First-principles data

1. ZrHfGeSiO8 (space group P-1, no. 2): HSE06@PBE calculated band gap Eg 3.32 eV
2. Al2Ga2N2AsP (space group P2, no. 3), biaxial ε∥ = +1.5%, (001) plane: r2SCAN calculated band gap Eg 0.00 eV